{"formula": "C10H14O4Pt", "sg": "P-1", "case": "at 1.5 GPa", "xc": "mBJ", "electron effective mass [electron masses]": 3.83}
{"formula": "Ni7Si", "sg": "P-6m2", "xc": "DFT-r2SCAN", "remark": "doubtful", "formation energy [eV per atom]": -0.17}
{"formula": "rhombohedral CaSe2Y", "sg": "R-3m", "xc": "DFT-r2SCAN", "elastic Debye temperature [K]": 336.2}
{"formula": "tetragonal Co2MoTi", "sg": "I4/mmm", "xc": "MACE-MPA-0 (machine-learned potential)", "bulk modulus [GPa]": 192}
{"formula": "tetragonal Pb2Pd2U", "sg": "I4/mmm", "xc": "DFT-PBEsol", "magnetic moment [μB per atom]": 0.00}
{"formula": "ZrAu2Al", "sg": "P63/mmc", "case": "-1.6% biaxial strain in the (0001) plane", "xc": "DFT-PBEsol", "theoretical band gap [eV]": 0.00}
{"formula": "TaHf2Cr4Mo", "sg": "Pmmm", "xc": "DFT-PBEsol", "lowest optical phonon at the zone centre (negative if imaginary) [cm⁻¹]": 69.56}
{"formula": "tetragonal Au5Zn3", "sg": "P4/mmm", "xc": "r²SCAN-L", "density of states within about 0.2 eV of the Fermi level [states/eV per atom]": 0.241}
{"formula": "CsAlS2", "sg": "C2/c", "xc": "DFT-PBEsol", "formation energy [eV per atom]": -1.36}
{"formula": "trigonal Al2Cd2SeTe4", "sg": "P-3m1", "xc": "HSE06+D3(BJ)", "theoretical band gap [eV]": 0.97}
{"formula": "triclinic C14H14N4Se4", "sg": "P-1", "xc": "rVV10", "lowest optical phonon at the zone centre (negative if imaginary) [cm⁻¹]": 43.08}
{"formula": "tetragonal BrCe2ClSe2", "sg": "P-4m2", "xc": "OFR2", "spin polarisation near the Fermi level [%]": 99.75, "largest spin moment on one atom [μB]": 0.935}
{"formula": "C6H2F4O2", "sg": "P21/c", "case": "+1% biaxial strain in the (010) plane", "xc": "r²SCAN+D3(BJ)", "lowest optical phonon at the zone centre (negative if imaginary) [cm⁻¹]": 42.08}
{"formula": "Cs2Cu2HfSe4", "sg": "C222", "xc": "DFT-PBEsol", "formation energy [eV per atom]": -0.99}
{"formula": "orthorhombic AlCa2Si3Zn4", "sg": "C222", "xc": "PET-OMat-S (machine-learned potential)", "volume [Å³ per atom]": 18.5}
{"formula": "orthorhombic BaCo2O3", "sg": "Cmmm", "xc": "DFT-PBEsol", "magnetic moment [μB per atom]": 0.44}
{"formula": "trigonal CHf2N4", "sg": "P-3m1", "xc": "PET-OMat-S+D3(BJ) (machine-learned potential)", "elastic constant C44 [GPa]": 16.16, "Poisson's ratio (Hill average)": 0.414, "longitudinal speed of sound in a polycrystal [km/s]": 5.149, "transverse speed of sound in a polycrystal [km/s]": 1.976, "elastic Debye temperature [K]": 290.0}
{"formula": "orthorhombic CaEuFe4Si4", "sg": "Cmmm", "case": "(010)-plane biaxial strain: -3%, cell clamped out of plane", "xc": "DFT-HSE06", "remark": "doubtful", "energy relative to the unstrained cell [meV/atom]": 19.14, "mean in-plane stress, positive in tension [GPa]": -6.308}
{"formula": "Sr2CoN2O8", "sg": "C2/m", "case": "at 8 GPa", "xc": "DFT-PBEsol", "volume [Å³ per atom]": 11.6}
{"formula": "trigonal BiGeLiSe3", "sg": "P3m1", "case": "P3m1 ordering, 50% unlike pairs", "xc": "r²SCAN+rVV10+SOC", "remark": "doubtful: it includes the strain energy of another functional's geometry", "formation energy [eV per atom]": -0.55}
{"formula": "CSe2", "sg": "P-3m1", "xc": "HISS+SOC", "theoretical band gap [eV]": 0.00}
{"formula": "orthorhombic Al6CuNiPt2", "sg": "Amm2", "xc": "DFT-PBEsol", "density of states within about 0.2 eV of the Fermi level [states/eV per atom]": 0.252}
{"formula": "trigonal MgMnO6Te", "sg": "P312", "xc": "DFT-HSE06", "remark": "not the ground state", "magnetic moment [μB per atom]": 0.33}
{"formula": "tetragonal AsCrCu5", "sg": "P4/mmm", "xc": "DFT-PBEsol", "remark": "not the ground state", "density [g/cm³]": 7.877, "mean distance to the nearest neighbour [Å]": 2.510, "lattice constant a [Å]": 3.648, "lattice constant c [Å]": 7.045, "mean distance from the Cu site to its first shell of neighbours [Å]": 2.569}